Calculated properties

aqueous [Pb(C3H4N2)2(H2O)2]²⁺, seesaw, singlet, ligand bound by 2 ring N, protonated at ring N ×2; ligand, in any protonation state: imidazole by ωB97M-V/SMD//B3LYP-D4 with 12 explicit outer waters → net IAO charge on the outer-sphere waters 0.34 e
aqueous [Fe(CH2N5)2(H2O)4] complex, octahedral, quintet, ligand bound by 2 ring N; ligand, in any protonation state: 5-aminotetrazolate by ωB97M-V/SMD//B3LYP-D4 with 12 explicit outer waters → net IAO charge on the outer-sphere waters -0.16 e